We ran r²SCAN on C_O + H near the interface of amorphous Al₂O₃ on amorphous InGaZn₄O₇ (1.9 Å into the a-InGaZn₄O₇ from interface 1) (remark: one site in one model; a metastable level in HSE06; the glass itself may hold the carrier; the passivant doesn't stay bonded at the defect; its depth differs with its charge; the same calculation in HSE06 missed its lab check) and found that its ε(+2/+1) − E_VBM, a-InGaZn₄O₇ is 0.89 eV.
When N-decorated O vacancy near the interface of amorphous HfO₂ on amorphous InGaZn₄O₇ (2.7 Å into the a-InGaZn₄O₇ from interface 1) is calculated with HISS (remark: one site in one model; the glass itself may hold the carrier; the defect moves or rebonds away from this site; includes a wider rearrangement of the stack; an unsure charge correction; its depth differs with its charge; the same calculation in HSE06 missed its lab check), the ε(+4/0) − E_VBM, a-InGaZn₄O₇ is 2.79 eV and the ε(+4/-1) − E_VBM, a-InGaZn₄O₇ is 2.75 eV.